DFT results

Q: What does r2SCAN+rVV10//rev-vdW-DF2 give for CCHC on O/Ir(211) at an O precoverage of 5.5 atoms/nm² (simulation cell of 1.09 nm² in the surface plane) (remark: the same calculation in rev-vdW-DF2 missed its lab check on clean surfaces)?
A: The reaction energy of formation from gaseous CH4 and gaseous H2 is 4.23 eV and the ΔE_ads relative to the clean surface (positive = weaker adsorption) is 0.80 eV.

Task: estimate the optB88-vdW//rev-vdW-DF2 result for CHCHCHCHCHC adsorbed on Al/Ru-terminated RuAl(110) (remark: the same calculation in rev-vdW-DF2 missed its lab check).
Answer: reaction energy of formation from gaseous CH4 and gaseous H2 5.69 eV

Q: What does DD-PBE0 give for the O2 interstitial in amorphous In-Zn oxide with a cation ratio of In:Zn = 2:1 (at a site beside a void where it rests at charge 0 as a triplet O2 molecule, with O bonded to Zn at 2.45 Å, and O bonded to In at 2.59 Å, Fermi level at the conduction band minimum, against O2 gas) (remark: a learned potential made the glass; not checked against measurements, and a related check on crystals missed; without dispersion; one site in one model; includes a lasting rearrangement of the glass)?
A: The energy required to form the defect in charge state -1 is 0.85 eV.

Q: What does HISS give for an As vacancy near the interface of pseudomorphic In0.5Al0.5As on In0.5Ga0.5As(001) (3.7 Å into the In0.5Ga0.5As from interface 1, at a site bonded to 2 Ga + 2 In, Fermi level at the VBM of In0.5Ga0.5As, against grey As) (remark: one site in one model; not checked against measurements)?
A: The formation energy of the +3 charge state is 2.57 eV, the formation energy of the +2 charge state is 2.74 eV, the formation energy of the +1 charge state is 2.33 eV, the formation energy of the 0 charge state is 3.32 eV and the formation energy of the -2 charge state is 5.72 eV.

Q: What does DFT-r2SCAN give for O-site N near the a-Al2O3/a-InGa3Zn2O8 interface (1.1 Å into the amorphous InGa3Zn2O8 from interface 1, at a site bonded to 2 Ga + 1 In, Fermi level at the VBM of amorphous InGa3Zn2O8, against N2 molecules and O2 molecules) (remark: one site in one model; includes a wider rearrangement of the stack; not converged with the cell's size; an unsure charge correction; its depth differs with its charge; not checked against measurements)?
A: The formation energy of the +4 charge state is -0.20 eV.

Task: estimate the DFT-r2SCAN result for missing O atom near the interface of amorphous Y2O3 with amorphous SiO2 (in a-Y2O3 2.7 Å from interface 1, at a site bound to 4 Y, Fermi energy at the a-Y2O3 valence-band edge, against the isolated O2 molecule) (remark: one site in one model; a nearby site is lower; a lower state of another sort isn't counted; not checked against measurements).
Answer: formation energy of the +1 charge state 3.68 eV

Task: estimate the DFT-r2SCAN result for O-site N near the a-SiO2/a-InGaZnO4 interface (1.3 Å into the amorphous InGaZnO4 from interface 1, at a site bonded to 1 Ga + 2 In, Fermi level at the VBM of amorphous InGaZnO4, against N2 molecules and O2 molecules) (remark: one site in one model; not converged with the cell's size; not checked against measurements).
Answer: formation energy of the +1 charge state 4.18 eV

Task: estimate the HISS result for C on Si's site near the interface of nitrided SiO2 on the polar faces of 4H-SiC (3.9 Å into the 4H-SiC from interface 2, the C face, (000-1), of 4H-SiC against nitrided SiO2, at a site bonded to 4 C, Fermi level at the VBM of 4H-SiC, against graphite and Si) (remark: one site in one model; not checked against measurements).
Answer: formation energy of the +1 charge state 4.33 eV, formation energy of the 0 charge state 4.36 eV, formation energy of the -1 charge state 8.48 eV and formation energy of the -2 charge state 11.93 eV